DFT results

Task: estimate the r²SCAN result for the fluorine-on-oxygen substitutional defect in InGaZnO4 (amorphous, 270 K/ps cooling) (charge -1, as a fluoride ion, with two electrons trapped near it, with F bonded to Ga at 1.92 Å, In at 2.22 Å, Zn at 2.25 Å) (remark: a learned potential made the glass; in a larger cell the conduction band may take its electrons).
Answer: highest harmonic wavenumber of the defect's atoms, with the host held 436 cm-1 and Bader charge of that F -0.81 e